Simulation summary

Task: estimate the DFT (r2SCAN) result for Ge<sub>S</sub> in cubic Cu<sub>3</sub>AsS<sub>4</sub> (space group P-43m, #215) (1 in every 16 substituted) (remark: doubtful: the average over energy may be far from the value at the Fermi level itself, and can even change the other way).
Answer: near-Fermi-level density of states (DOS, window half-width ≈ 0.4 eV) 0.363 states/eV per atom

Task: estimate the DFT (r2SCAN) result for Sc<sub>Ca</sub> in monoclinic Sn<sub>3</sub>AlCa<sub>4</sub> (space group C2/c, #15) (1 in every 16 substituted).
Answer: near-Fermi-level density of states (DOS, window half-width ≈ 0.4 eV) 0.305 states/eV per atom